Simulation summary

r2SCAN+rVV10 predicts that In2Sb2Te5 [P-3m1] has a density of 6.50 g/cm³, an energy above competing phases of 74 meV/atom, a cohesive energy of 2.78 eV/atom and a states at Fermi level of 0.53 per eV per atom.

r2SCAN predicts that V₅S₈ [No. 12] has a density of 3.76 g/cm³, an energy above competing phases of -21 meV/atom and a cohesive energy of 4.81 eV/atom. In the lab, it shows a density of 3.9 g/cm³ (single crystal, F2/m setting, measured density).

r2SCAN gives Sr₂Ca₂P₂O [No. 139] a density of 3.37 g/cm³, an energy above competing phases of -78 meV/atom and a cohesive energy of 4.41 eV/atom.

r2SCAN predicts that Ca3Nd2Ge4 [P21/c] has a density of 5.00 g/cm³ and an energy above competing phases of -33 meV/atom.

r2SCAN+U predicts that Cu2NiSiO5 [P1] has a density of 4.87 g/cm³ and an energy above competing phases of 189 meV/atom.

r2SCAN+rVV10 predicts that tetragonal AgInSe₂ has a density of 5.73 g/cm³, an energy above competing phases of -18 meV/atom and a cohesive energy of 3.30 eV/atom. Experiment gives it a density of 5.82 g/cm³ (chalcopyrite, 298 K) and a cohesive energy of 3.122 eV per atom (mass spectrometry).

PBEsol predicts that alpha-GaN has a density of 6.11 g/cm³ and an energy above competing phases of -582 meV/atom. Experiment gives GaN (P63mc) a density of 6.09 g/cm³ (wurtzite, 300 K).

r2SCAN predicts that CaPd4P2 [P42/mnm] has a density of 7.80 g/cm³, an energy above competing phases of 36 meV/atom, a cohesive energy of 4.39 eV/atom and a states at Fermi level of 0.53 per eV per atom.

r2SCAN gives DyZrSn [No. 139] a density of 7.88 g/cm³, an energy above competing phases of 29 meV/atom and a states at Fermi level of 0.59 per eV per atom.

r2SCAN gives Co₂Ni₄Cu [No. 139] a density of 9.25 g/cm³, an energy above competing phases of 24 meV/atom, a cohesive energy of 4.56 eV/atom and a states at Fermi level of 0.77 per eV per atom.

r2SCAN predicts that Ti₃GeO₈ [No. 65] has a density of 4.70 g/cm³, an energy above competing phases of 32 meV/atom and a cohesive energy of 6.31 eV/atom.

PBE0 gives Sm3WO6Cl3 [P63/m] a density of 7.17 g/cm³ and an energy above competing phases of -24 meV/atom.

r2SCAN predicts that ordered HgTe₀.₇₅S₀.₂₅ [No. 115] has a density of 7.67 g/cm³, an energy above competing phases of 28 meV/atom, a cohesive energy of 1.63 eV/atom and a states at Fermi level of 0.01 per eV per atom.

r2SCAN+U predicts that AgAsO₄ [No. 15] has a density of 4.57 g/cm³ and an energy above competing phases of 56 meV/atom.

r2SCAN gives CaMg₄Au₂ [No. 136] a density of 5.75 g/cm³, an energy above competing phases of 19 meV/atom, a cohesive energy of 2.78 eV/atom and a states at Fermi level of 0.38 per eV per atom.

r2SCAN+rVV10 predicts that PaAs₂ [No. 129] has a density of 9.76 g/cm³, an energy above competing phases of -151 meV/atom, a cohesive energy of 5.40 eV/atom and a states at Fermi level of 0.54 per eV per atom.